First-principles data

crystal, case, theory, remark, ¹⁷O C_Q [MHz]
a-GaZnO (Ga:Zn = 1:2), "O atom (bonded to 3 Zn; 2.81 Å from the defect) at interstitial H (charge -1; as a hydroxyl; nearest metals Ga at 2.5 Å, Zn at 2.6 Å, Zn at 2.7 Å, Zn at 2.8 Å and Ga at 2.8 Å)", LAK on r2SCAN geometries, "such values missed their lab check; a learned potential made the glass; metals trap two of the electrons, and in HSE06 such forms are almost never as stable as charge +1", 3.92
amorphous In-Ga-Zn oxide (In:Ga:Zn = 2:3:1), "O atom (bonded to 1 In, 2 Ga and 1 Zn; 3.02 Å from the defect) at interstitial H (charge +1; as a hydroxyl; nearest metals Ga at 2.4 Å, Ga at 2.5 Å, Ga at 2.6 Å, In at 2.8 Å and Zn at 2.8 Å)", HSE06 on r2SCAN geometries, such values missed their lab check; a learned potential made the glass, 3.29
amorphous InGaZnO_x (In/Ga/Zn molar ratio 10/1/1), "O atom (bonded to 3 In and 1 Zn; 3.76 Å from the defect) at interstitial H (charge -1; as H on metal; nearest metals Zn at 1.9 Å, Ga at 2.0 Å, In at 2.1 Å, In at 3.1 Å and In at 3.1 Å)", HSE06 on r2SCAN geometries, such values missed their lab check; a learned potential made the glass; usually not the lowest form at this charge, -1.97
amorphous In-Ga oxide (In:Ga = 2:1), "O atom (bonded to 3 In at 2.02 to 2.15 Å), defect-free, quenched sample 5", LAK on r2SCAN geometries, such values missed their lab check; a learned potential made the glass, 4.56